Calculated properties

MgC2 (magnesium acetylide) in P42/mnm was studied in r²SCAN shifted to the HSE06 gap, where its n(0) equals 2.01, its ion-clamped dielectric constant equals 4.05, its index of refraction at 589 nm equals 2.07, its optical birefringence (λ → ∞) equals 0.205, its birefringence Δn at 589 nm equals 0.232 and its reciprocal dispersive power equals 25.